Calculated properties

Compound  Space group  Method  Result
CsTaOCl4  C2, No. 5  r²SCAN+rVV10 shifted to the HSE06 gap  onset of direct absorption at 1 per μm 4.40 eV; theoretical onset above band gap 0.15 eV; onset of direct absorption at 10 per μm 4.47 eV; direct absorption at 589 nm 0.00 per μm; efficiency of an ideal solar cell 0.5 μm thick by direct absorption 0.0 %
Cu3Ta8S24  Pm, No. 6  r²SCAN  energy of formation -0.91 eV per atom
V2CS2  R-3m, No. 166  r²SCAN+rVV10  wavelength (dip in reflectance) 460 nm; reflectance (dip in reflectance) 40 %
Hf3CoSi3  C2/m, No. 12  r²SCAN  elastic constant (C44) 135 GPa; elastic constant (C55) 102 GPa; elastic constant (C66) 114 GPa; elastic constant (C15) -3.1 GPa; elastic constant (C25) 5.8 GPa; elastic constant (C35) 6.4 GPa
Ba3CuGa4  Pmmn, No. 59  r²SCAN  states at the Fermi level per eV per atom of its element (Ba 5d) 0.26; states at the Fermi level per eV per atom of its element (Cu 3d) 0.10; states at the Fermi level per eV per atom of its element (Ga 4s) 0.031; states at the Fermi level per eV per atom of its element (Ga 4p) 0.43
La2SnAs  Cmcm, No. 63  r²SCAN+rVV10  resistivity times mean free path along worst axis 66.9 ×10⁻¹⁶ Ω m²
Sr3Mn2WO9  P-3m1, No. 164  r²SCAN+U  energy of formation -2.72 eV per atom
Cs3K2TlF6  C2/m  r²SCAN shifted to the HSE06 gap  onset of direct absorption at 1 per μm 5.60 eV; theoretical onset above band gap 0.29 eV; onset of direct absorption at 10 per μm 5.66 eV; direct absorption at 589 nm 0.00 per μm; efficiency of an ideal solar cell 0.5 μm thick by direct absorption 0.0 %
Sr3Pd2Sn4  C2/m  r²SCAN  reflectance (450 nm) 52 %; reflectance (550 nm) 57 %; reflectance (633 nm) 58 %; reflectance (650 nm) 58 %
Ti2VSe4  Cm, No. 8  r²SCAN  energy of formation -1.26 eV per atom
La5Cu2Sn  I4/mcm, No. 140  r²SCAN  nearest neighbours (Cu–Cu) 2.96 Å; nearest neighbours (La–Cu) 3.06 Å; nearest neighbours (La–Sn) 3.39 Å
Fr2MnFe(CN)6  Fm-3m, No. 225  r²SCAN  effective density of valence states at 300 K 1.5e+21 per cm³; distance to the next valence band of its spin 0.00 eV; distance to the valence top of the other spin 0.78 eV
Cs2TiOF4  Cmcm, No. 63  r²SCAN shifted to the HSE06 gap  refractive index at 589 nm (along a) 1.53; refractive index at 589 nm (along b) 1.63; refractive index at 589 nm (along c) 1.53
KZnP3O9  R3, No. 146  r²SCAN  electron density of states mass 0.53 m_e; effective density of conduction states at 300 K 9.7e+18 per cm³; distance to the next conduction band 2.68 eV; hole mass 18 m_e; hole density of states mass 18 m_e; effective density of valence states at 300 K 2e+21 per cm³
ZnBeSe2  P-4m2  r²SCAN  bulk over shear modulus 1.78; longitudinal sound speed 5.09 km/s; transverse sound speed 2.88 km/s; mean sound speed 3.21 km/s; Debye temperature 352 K; minimum lattice thermal conductivity 0.82 W/(m K)
Ti4TaC5  I4/m, No. 87  r²SCAN  states at the Fermi level per eV per atom of its element (Ti 3d) 0.26; states at the Fermi level per eV per atom of its element (Ta 5d) 0.22; states at the Fermi level per eV per atom of its element (C 2p) 0.13